Calculated properties

We ran ωB97X-D3(BJ) on the metathesis reaction MoF5 + SiCl4 → MoClF4 + SiCl3F in the gas phase and found that its length of the reacting Mo–F bond in the first reactant is 1.81 Å, its Mo-F Mayer BO (reacting bond, reactant 1) is 0.96, its net charge on the Mo atom in reactant 1 by Hirshfeld partitioning is 1.08 e, its internuclear distance of the reacting Si–Cl bond in the second reactant is 2.02 Å, its Si–Cl Mayer bond order in the second reactant (reacting bond) is 1.25 and its Hirshfeld (stockholder) charge of silicon in the second reactant is 0.34 e.

We ran DD-r2SCAN on carbon-site chlorine next to a carbon antisite on the silicon site in 4H-carborundum (P6_3mc, no. 186) (on the hexagonal site of C and the quasi-cubic site of Si, magnetic moment 0 μB at charge +3 and 1 μB at charge +2, metastable configuration at charge +2) (remark: such values missed their lab check) and found that its vertical emission energy for radiative electron capture at charge state +3 is 2.12 eV, its vertical absorption energy for exciting an electron from the defect at charge +2 to the conduction band is 2.91 eV, its vertical transition energy for radiative hole capture, initial charge state +2 is 0.59 eV and its vertical photoionization energy for hole emission from charge state +3 is 1.38 eV.

When COOH adsorbed on Ru(10-15) in the presence of 1.8 preadsorbed ethylbenzene molecules per nm² (1.69 nm² cell, PhEt: ethylbenzene) is calculated with r2SCAN+rVV10//rev-vdW-DF2 (remark: the same calculation in rev-vdW-DF2 missed its lab check on clean surfaces), the energy of formation from H2O(g), CH4(g) and H2(g) is 0.89 eV.

We ran TASK on B substituting for the Ge atom at a dangling-bond site (three Ge back bonds) near the HfO2/Ge(001) interface (0.6 Å from the bottom HfO2/Ge(001) interface (interface 2), on the Ge side) (remark: one site in one model; one charge is only metastable; the same calculation in HSE06 missed its lab check) and found that its trap energy E_T − E_V for the -1/-2 transition, referenced to the Ge valence band is 1.08 eV.

We ran HSE06 on r2SCAN geometries on an O atom (bonded to 2 In and 1 Ga; 2.97 Å from the defect) at an O vacancy holding one H (charge -1; as H on metal; the missing O was bonded to 1 In, 1 Ga and 2 Zn; nearest metals Ga at 1.8 Å, Zn at 2.1 Å, In at 2.4 Å, Zn at 2.7 Å and Ga at 3.2 Å) in amorphous phase of In-Ga-Zn-O with 3:2:1 cation stoichiometry (remark: such values missed their lab check; a learned potential made the glass; it may ionize in a larger cell; metals trap two of the electrons, and in HSE06 such forms are almost never as stable as charge +1; the sign means little, as η is near 1) and found that its ¹⁷O C_Q is 4.65 MHz.

We ran GGA-PBEsol on rock-salt CaO with 4 Ba for Ca in 16 formula units (one quasi-random cell, stress-free) (remark: not checked against measurements) and found that its total energy minus that of 0.75 rock-salt CaO + 0.25 rock-salt BaO is 171.7 meV per formula unit.

When thermal ALD of Ir on Ir(100) from Ir(C2H4)2(acac), then O2, then H2 (doses: 10 Pa for 2 s then 100 Pa for 10 s then 100 Pa for 10 s, with 5 s purges, acac: acetylacetonate) is calculated with a mean-field microkinetic model on rev-vdW-DF2 (worse than guessing on published processes) (remark: this model missed its lab check; the precursor already loosens a ligand as it lands; the model has no sink for the precursor's carbon, so any that stays limits growth; no sign that the precursor is stable; the precursor may go on decomposing, so the real window may end far lower; the film may be impure; near this end, the outcome rests on a by-product's vapour pressure, which is very unsure; near this end, etching may be this functional's error), the high-temperature end of the ALD window for a scan from 50 to 400 °C is 350 °C.

We ran GGA-PBEsol on amorphous Ni48Al12N40 (melt-quenched, begun with parallel moments) (remark: some light atoms bonded to each other; partly a metal with trapped N2 molecules; its elements have begun to separate, so it may depend on the cell's size; not fully relaxed; a learned potential made the glass) and found that its Al–Al distance of closest approach is 2.54 Å, its Al–N distance of closest approach is 1.80 Å, its Al–Ni distance of closest approach is 2.29 Å, its N–N distance of closest approach is 1.11 Å, its N–Ni distance of closest approach is 1.71 Å and its Ni–Ni distance of closest approach is 2.30 Å.

We ran DD-PBE0 on HSE06 geometries on zirconium-site gallium next to zirconium-site aluminum in monoclinic zirconium(IV) oxide (q = -1, S = 1/2, approximately C1 symmetry) (remark: this charge is never the stable one) and found that its total aluminum spin population is -0.01 electrons, its total gallium spin population is 0.00 electrons, its total oxygen spin population is 1.02 electrons and its total zirconium spin population is -0.01 electrons.

We ran HSE on a missing nitrogen atom next to boron-site silicon in BN (boron nitride) (F-43m, no. 216) (charge 0, spin 1, about C3v symmetry, nucleus: N with 4 B at 1.56 to 1.58 Å, 3.39 Å from the atom with the most spin, mean of 3 alike) and found that its isotropic hyperfine parameter A_iso of ¹⁴N is -0.87 MHz, its ¹⁴N anisotropic hyperfine constant b (A∥ = a + 2b) is 0.38 MHz, its integrated spin magnetization in the atom's Voronoi volume is 0.003 electrons and its PAW-sphere s spin population of the atom is -0.001 electrons.

When ZrO2 in the polar orthorhombic (Pca2₁) phase with anion-site N (3.12%) and compensating vacancies on 1.56% of the O sites (epitaxially matched to polar-phase (111) at +2% in-plane biaxial strain, oriented to minimize its own energy, Zr32O61N2 cell) is calculated with HSE06 on r2SCAN+rVV10 geometries (remark: not checked against measurements), the ΔE relative to the polar Pca2_1 film is 0.0 meV per formula unit.

We ran PBEsol on rescaled r2SCAN geometries on cleavage through a sheet of P on N sites in the (100) plane of TiN (Fm-3m) (2.79 P per nm² or 1 per 4 primitive cells of the plane, neutral cell, cut between atomic planes 2.12 Å apart, with Ti and N outermost on both sides) (remark: not checked against measurements) and found that its change in rigid work of separation per P atom relative to the pure crystal is -1.12 eV, its maximum traction under rigid separation (estimated at the r2SCAN peak-traction opening) is 29.0 GPa and its estimated change in peak cohesive stress (σ_max − σ_max,pure)/σ_max,pure at the r2SCAN peak-traction opening is -13.6 %.

When HNMe2 adsorbed on bare amorphous HfO2 (adsorbed without dissociation, 0.84/nm²) is calculated with r2SCAN+rVV10 (remark: one small patch, and a learned potential made the glass), the d_min(N_ads-Hf_surf) is 2.31 Å, the min. d(H···O), H-bond with the adsorbed molecule's N-H as the donor is 2.24 Å, the largest C-N bond length change upon adsorption is 0.026 Å, the largest N-H bond length change upon adsorption is 0.015 Å and the largest C-H bond length change upon adsorption is -0.010 Å.

We ran HSE06 ΔSCF on r2SCAN+rVV10 geometries on a C atom (bonded to 3 H and C) of intact adsorbed BuPO3H2 on a-Al2O3 functionalized with OH at 7.2 groups/nm² (surface coverage 0.45 nm⁻²) (remark: its lab check passed, but had no case like this; one small patch, and a learned potential made the glass; the surface is metastable, as it has a lower form) and found that its E_B(C 1s) (adsorbate-free surface E_vac = 0, calibrated to one experimental line) is 289.88 eV.

When SiCl2I2 on the Ni/Si-terminated NiSi(010) surface (b < a < c setting) is calculated with r2SCAN+rVV10//rev-vdW-DF2 (remark: the same calculation in rev-vdW-DF2 missed its lab check on binding energies), the ΔG of adsorption at 200 °C and a pressure of 10 Pa, harmonic adsorbate model is 0.39 eV, the ΔG of adsorption at 300 °C and a pressure of 10 Pa, harmonic adsorbate model is 0.64 eV and the ΔG of adsorption at 400 °C and a pressure of 10 Pa, harmonic adsorbate model is 0.90 eV.

We ran RPBE on rescaled r2SCAN geometries on an unsupported 1.17-nm-thick nanosheet with (001) faces, made of TaAs (tantalum monoarsenide) (I4_1md, no. 109) (asymmetric slab of 8 atomic layers, ordered N adlayer (8.4 atoms/nm²) on the Ta-terminated top surface, 300 K, transport along the higher-conductivity in-plane <100> direction) (remark: not checked against measurements; for the clean film: a lower magnetic state may have been missed) and found that its ballistic conductance normalized to the clean-film value in the same crystallographic direction is 1.08.

When gold-site tin in AuAl2 (gold dialuminide) (Fm-3m, no. 225) (element-rich limits at μ_i = μ_i(pure element) or where a vacancy formation energy reaches zero, other compounds neglected) is calculated with r²SCAN (remark: not checked against measurements), the solution energy of Sn under Au-rich conditions, relative to bulk Sn is 1.92 eV and the solution energy of Sn under Al-rich conditions, relative to bulk Sn is 0.47 eV.

When antimony on a lattice site next to bismuth on a lattice site in Si (elemental silicon) (overall spin moment 1 μB when the defect charge is +1, 0 μB when it is 0) is calculated with HISS (remark: it has rearranged away from the named sites; the pair isn't bound at some charges; one vibration describes it poorly; such values missed their lab check), the S_HR in charge state +1, from the geometry of charge state 0 is 53, the ħω_eff, charge state q = +1, along the +1/0 configuration coordinate is 9 meV, the ħω_eff, charge state q = 0, along the +1/0 configuration coordinate is 9 meV and the 0 K emission peak width (FWHM) for capture of a VBM hole by the 0 charge state is 0.12 eV.

We ran ωB97M-V//ωB97X-D3(BJ) on the gas-phase ion-pair formation e⁻ + AlMe2(hmds) → AlMe2⁺ + hmds⁻ + e⁻ (hmds: bis(trimethylsilyl)amido) (remark: not checked against measurements) and found that its thermodynamic threshold (T = 0 K) is 8.36 eV.

When the (11-20) surface of Pd2Al3 (P-3m1) (D513 structure, 16.9 Å slab, relaxed in the 1×1 cell, cut between atomic planes 2.11 Å apart, with Pd and Al outermost on both sides, for the outermost Al atom) is calculated with r²SCAN, the out-of-plane displacement Δz from the bulk site (positive outward) is 0.01 Å, the magnitude of the lateral shift from the unrelaxed bulk position is 0.00 Å, the net Bader charge is 1.29 e and the shortest Al-Pd interatomic distance is 2.536 Å.

When gaseous AsMe2(OtBu)⁺ (doublet, cation of: (tert-butoxy)dimethylarsine) is calculated with ωB97X-D3(BJ), the maximum Hirshfeld α − β electron population of any one Me ligand is 0.12 and the Hirshfeld spin population of the tert-butoxy group is 0.20.

When germanium-site yttrium in rutile germanium(IV) oxide (charge 0, spin 1/2, about Cs symmetry, nucleus: Ge with 6 O at 1.83 to 1.96 Å, 1.96 Å from the atom with the most spin) is calculated with r2SCAN on HSE06 geometries (remark: the isotropic part lacks core polarization), the isotropic component of the germanium-73 hyperfine tensor is 6.47 MHz and the uniaxial part (A∥ − A_iso)/2 of the Ge-73 hyperfine tensor is 0.16 MHz.

We ran LAK on r2SCAN geometries on an O atom (bonded to 3 Ga; 3.67 Å from the defect) at interstitial H (charge -1; as a hydroxyl; nearest metals Ga at 2.5 Å, Ga at 2.5 Å, Ga at 2.5 Å, Zn at 2.6 Å and Ga at 3.2 Å) in amorphous Ga-Zn oxide (Ga:Zn = 5:1) (remark: such values missed their lab check; a learned potential made the glass; metals trap two of the electrons) and found that its ¹⁷O C_Q is 4.51 MHz.

We ran optB88-vdW//rev-vdW-DF2 on the surface reaction CH3CNHCH2_ads → CH3CNHCH_ads + H_ads on CoSi2(110), Co/Si termination (remark: not checked against measurements) and found that its reaction energy at infinite separation of the adsorbed species is 0.25 eV.